DFT results

amorphous In-Ga-Zn oxide (In:Ga:Zn = 4:2:3), nearest metal to an H on metal at an O vacancy holding one H (charge -1; with two electrons trapped on metals) by r2SCAN meta-GGA (remark: such values missed their lab check, which had only other elements; a learned potential made the glass; most sites may ionize in a larger cell; some sites include a lasting rearrangement of the glass; most sites are probably less stable than at charge +1) -> mean absolute ¹¹⁵In NQCC (C_Q) for 6 sites occupied by In 228 MHz, magnitude of the ¹¹⁵In NQCC C_Q, lowest of 6 In-occupied sites 153 MHz, largest absolute ¹¹⁵In quadrupole coupling constant C_Q among 6 sites where the atom is In 320 MHz, site-to-site variation in the absolute ¹¹⁵In quadrupole coupling constant C_Q (1σ, 6 indium sites) 69 MHz
amorphous In-Ga-Zn-O (In:Ga:Zn = 1:2:1), nearest metal to an H on metal at an O vacancy holding one H (charge -1; with two electrons trapped on metals) by HSE06 on r2SCAN geometries (remark: such values missed their lab check, which had only other elements; a learned potential made the glass; some sites may ionize in a larger cell; most sites are probably less stable than at charge +1) -> mean absolute ¹¹⁵In NQCC (C_Q) for 4 sites occupied by In 333 MHz, magnitude of the ¹¹⁵In NQCC C_Q, lowest of 4 In-occupied sites 196 MHz, largest absolute ¹¹⁵In quadrupole coupling constant C_Q among 4 sites where the atom is In 434 MHz, site-to-site variation in the absolute ¹¹⁵In quadrupole coupling constant C_Q (1σ, 4 indium sites) 100 MHz
amorphous In-Ga-Zn-O (In:Ga:Zn = 2:1:3), metal with a share of the trapped electrons at interstitial H (charge -1; with two electrons trapped on metals) by HSE06 on r2SCAN geometries (remark: such values missed their lab check, which had only other elements; a learned potential made the glass; some sites may ionize in a larger cell; some sites aren't minima in HSE06; most sites include a lasting rearrangement of the glass; most sites are probably less stable than at charge +1) -> ¹¹⁵In NMR quadrupolar coupling magnitude abs(C_Q), averaged over the 7 sites with 5 In–O bonds each 335 MHz